Computed values

GGA-PBEsol run on LiPt2Sn (space group P63/mmc, hexagonal), In substitutional on Li, 1 of 8 replaced finished: DOS near EF (about ±0.4 eV) = 0.440 states/eV per atom
r²SCAN run on GaAl5As6 (space group C2/m, monoclinic) finished: DOS near EF (about ±0.4 eV) = 0.234 states/eV per atom
GGA-PBE run on Si5C3Ge2 (space group R3m, rhombohedral), neutral C-on-Si antisite (site 5 of 5), cell size N_atoms = 30 finished: DOS near EF (about ±0.4 eV) = 0.212 states/eV per atom
optB88-vdW run on Hf3Cu4Ge2 (space group P-62m, hexagonal) finished: DOS near EF (about ±0.4 eV) = 0.318 states/eV per atom
GGA-PBE run on PbNi3SnS2 (space group R-3m, rhombohedral), Ga substitutional on Pb, 1 of 4 replaced (remark: doubtful) finished: DOS near EF (about ±0.4 eV) = 0.511 states/eV per atom
LAK run on ZrTaC2 (space group P4/mmm, tetragonal) (remark: doubtful) finished: DOS near EF (about ±0.4 eV) = 0.262 states/eV per atom
GGA-PBE run on TaPbS2 (space group P63/mmc) (remark: doubtful) finished: DOS near EF (about ±0.4 eV) = 0.329 states/eV per atom
rev-vdW-DF2 run on HfNbCN (space group R3m) finished: DOS near EF (about ±0.4 eV) = 0.311 states/eV per atom
GGA-PBEsol run on IrRh2Sn (space group I4/mmm), Ru substituting for Ir, 1 in 8 (remark: doubtful) finished: DOS near EF (about ±0.4 eV) = 0.968 states/eV per atom
GGA-PBE run on Nb6PbSn (space group Pm-3, cubic), Mg substitutional on Sn, 1 of 4 replaced (remark: doubtful: the average over energy may be far from the value at the Fermi level itself, and can even change the other way) finished: DOS near EF (about ±0.4 eV) = 1.135 states/eV per atom
RPBE run on TiSi (space group Cmmm) finished: DOS near EF (about ±0.4 eV) = 0.647 states/eV per atom
r2SCAN+rVV10 run on δ-MoN (space group P63mc, hexagonal), Sn substitutional on Mo (site 2 of 2), 1 of 16 replaced finished: DOS near EF (about ±0.4 eV) = 0.416 states/eV per atom
vdW-DF2 run on VWS2Se2, sheet (remark: doubtful) finished: DOS near EF (about ±0.4 eV) = 0.511 states/eV per atom
GGA-PBEsol run on LaFeSi (space group P4/nmm, tetragonal), neutral La-on-Fe antisite, cell size N_atoms = 24 finished: DOS near EF (about ±0.4 eV) = 0.853 states/eV per atom, spin polarization near the Fermi level = -4.63 %, net spin magnetic moment per cell = 1.668 Bohr magnetons, max. atomic spin moment ms = 0.620 Bohr magnetons
r²SCAN run on NiAg2Cu2Al5 (space group Cm, monoclinic), Sn substitutional on Al (next to 4 Ag, 1 Cu and 1 Ni), 1 of 15 replaced finished: DOS near EF (about ±0.4 eV) = 0.236 states/eV per atom
rev-vdW-DF2 run on TaWSSe3 (space group P3m1), Bi substituting for S, 1 in 4 finished: DOS near EF (about ±0.4 eV) = 0.352 states/eV per atom